Compound & Space group & Case & Functional & Remark & Isotropic ²⁷Al hyperfine coupling a [MHz] & Axial ²⁷Al hyperfine coupling b (A∥ = a + 2b) [MHz] \\
\hline
gallium nitride GaN & - & complex formed by Al substituting for Ga and Be substituting for Ga, charge 0, spin 1/2, about Cs symmetry, nucleus: Al with 4 N at 1.88 to 1.90 Å, part of the defect, 1.89 Å from the atom with the most spin & HSE06 & the isotropic part lacks core polarization & -28.0 & 1.14 \\
aluminum nitride AlN & - & complex formed by Si substituting for Al and Ti substituting for Al, charge +1, spin 1/2, about C1 symmetry, nucleus: Al with 4 N at 1.86 to 1.95 Å, 3.15 Å from the atom with the most spin & HSE06 & the isotropic part lacks core polarization & 8.53 & 0.94 \\
α-Al2O3 & - & Cr substituting for Al, charge -2, spin 5/2, about C3 symmetry, nucleus: Al with 6 O at 1.78 to 2.00 Å, 3.85 Å from the atom with the most spin, mean of 3 alike & HSE06 & the isotropic part lacks core polarization & 1.34 & 0.34 \\
ferroelectric orthorhombic HfO2 & - & complex formed by Al substituting for Hf and H in an interstitial position, charge +1, spin 1/2, about C1 symmetry, nucleus: Al with 5 O at 1.85 to 1.97 Å and 1 H at 2.12 Å, part of the defect, 2.47 Å from the atom with the most spin & DD-PBE0 on HSE06 geometries & a lower, rearranged state exists; the electron may be partly the host's own; the isotropic part lacks core polarization & -8.11 & 0.78 \\
β-Ga2O3 & - & complex formed by Al substituting for Ga and Li substituting for Ga, charge 0, spin 1, on the Ga site with 4 O at a mean 1.84 Å and the Ga site with 6 O at a mean 2.00 Å, about C1 symmetry, nucleus: Al with 6 O at 1.88 to 1.99 Å, part of the defect, 3.65 Å from the atom with the most spin & HSE06 & the isotropic part lacks core polarization & -9.75 & 0.55 \\
HfZrO4 & Pc & Al on Hf's site next to N on O's site, polar orthorhombic phase, Hf and Zr in alternate (001) planes, charge +1, spin 1/2, on the O site with 2 Hf and 1 Zr at a mean 2.11 Å, about C1 symmetry, nucleus: Al with 4 O at 1.81 to 2.00 Å and 1 N at 1.93 Å, part of the defect, 1.93 Å from the atom with the most spin & DD-PBE0 on HSE06 geometries & the isotropic part lacks core polarization & -32.5 & 0.72 \\